Simulation summary

With r2SCAN+rVV10 with HSE06 band edges, we obtain for I-42d ZnSnSb2(100) on Fm-3m CsF(100) a VBO (ZnSnSb2 relative to CsF) of 2.49 eV and a CBO (ZnSnSb2 relative to CsF) of -4.50 eV.
Calculations on P-3m1 Ta2C(0001) on I-42m Cu2ZnGeS4(001) with r2SCAN+rVV10 (remark: this method failed a lab check: work of separation) yield an ideal work of separation of 3.22 J/m^2.